Simulation summary

We ran DFT (r2SCAN) on tetragonal La2MgPd4Si3 (P-4m2, no. 115) and found that its absolute value of the nuclear quadrupole coupling constant of magnesium is 6.50 MHz and its highest NQR transition frequency for Mg is 1.95 MHz.
We ran DFT (r2SCAN) on orthorhombic LiAsF6·H2O (Imma, no. 74) and found that its absolute value of the nuclear quadrupole coupling constant of hydrogen is 0.276 MHz, its highest NQR transition frequency for H is 0.215 MHz, its EFG Vzz (As) is -2.09 ×10²¹ V/m², its ηQ(As) is 0.27, its absolute value of the nuclear quadrupole coupling constant of arsenic is 15.7 MHz and its highest NQR transition frequency for As is 7.95 MHz.